| formula | symmetry | system | method | remark | DOS near E$_F$ (about ±0.4 eV) [states/eV per atom] |
|---|---|---|---|---|---|
| WTi$_3$O$_8$ | P2/m | W$_{Ti}^{×}$ defect (site 1 of 2), 24-atom cell | GGA-PBEsol | doubtful: the cells may differ in a second way, such as a distortion that only some of them made, so their differences needn't come from the stated change | 0.377 |
| CrB-type NiB | - | O$_{B}$ defect, 12.5% O | GGA-PBEsol | - | 0.392 |